hydroxylated α-Al2O3(0001) surface with 15.3 bridging OH groups per nm², band of the bend of CH bonded to two C (mixed with the bend of CH bonded to two C and Hf; the 7th highest in wavenumber of 7 such; 2 modes per cell) at the reacting site after the step O-H* + Hf(MeCp)2Me(OMe) → O-Hf(MeCp)2(OMe)* + CH4, A_cell = 1.4 nm² by GGA-PBEsol (remark: not checked against measurements; the product may have lower forms; rough, from few k-points) => absolute IR intensity A per cell (E ∥ surface, both directions summed) 92 km/mol
the reaction SiCl3N(C(CH3)(NCH(CH3)2))(CH(CH3)2)* → iPr-amd* + SiCl3* on Ni/Si-terminated NiSi(111), iPr-amd: N,N'-diisopropylacetamidinate by RPBE//rev-vdW-DF2 (remark: a lower, chelated state may have been missed; only an estimate, as no saddle converged; the reactant is unbound in this method, so this means little) => forward barrier E_a,fwd, referenced to the adsorbed reactant 1.50 eV